[PBEsol+DMFT] clinopyroxene CoGeO₃: maximum long-time d-shell magnetic moment in the paramagnetic phase = 2.888 μ_B, largest unscreened (instantaneous) d-shell local moment = 2.908 μ_B
[HSE] rhombohedral SrPuO₄ (No. 166), S_O center (4-fold site), 1 out of 16: net μ_spin per cell = 8 μ_B
[MS-B86bl] YRh4B4 (P42/nmc): DOS near EF (about ±0.4 eV) = 0.402 states/eV per atom
[HSE06+D3(BJ)] Pt4S4Se3Te (Pm), Cl substituting for S (site 3 of 4), 1 in 8: DOS near EF (about ±0.4 eV) = 0.185 states/eV per atom
[HSE] V4N2PAs (P-6m2), Cl substituting for N, 1 in 8: DOS near EF (about ±0.4 eV) = 0.391 states/eV per atom
[GGA-PBEsol] cubic V₁₅Ru (No. 221): DOS near EF (about ±0.4 eV) = 1.433 states/eV per atom
[r²SCAN] (101̄0)-oriented hexagonal V₂W surface (No. 194), 4.2 Å thick layer: computed bandgap = 0.00 eV
[SevenNet-l3i5+D3(BJ) (machine-learned potential)] PdAg2F5 (C2/c): formation energy per atom = -1.16 eV atom⁻¹
[PBEsol+DMFT] HfPd2P2 (P-3m1), (11-20) surface, 3.9 Å film: maximum long-time d-shell magnetic moment in the paramagnetic phase = 0.026 μ_B, largest unscreened (instantaneous) d-shell local moment = 0.770 μ_B, quasiparticle mass renormalization = 1.026
[evGW@r2SCAN] monoclinic ScIn₂Ga₄AlAs₈ (No. 6): computed bandgap = 1.04 eV
[LDA] monoclinic InGa₅Se₂S₄ (No. 8): computed minimum direct band gap = 1.018 eV
[mBEEF] monoclinic Sn₂Si₆C₅Ge₃ (No. 6), neutral Ge_Sn center (next to 3 C and 1 Ge), supercell size: 32 atoms: DOS near EF (about ±0.4 eV) = 0.149 states/eV per atom
[r²SCAN] trigonal Mo₂CuAl₉ (No. 149): lattice parameter a = 4.863 Å, c lattice constant = 8.714 Å
[r²SCAN] (100)-oriented tetragonal TaCo₂Al₅ surface (No. 139), 7.8 Å thick layer: workfunction = 4.63 eV
[EAM (force field)] Ta3Mo4 (R-3m): bulk modulus = 228 GPa
[HSEsol] (010)-oriented monoclinic MnFeS₃ surface (No. 11), 8.1 Å thick layer: largest local magnetic moment (spin contribution) = 3.363 μ_B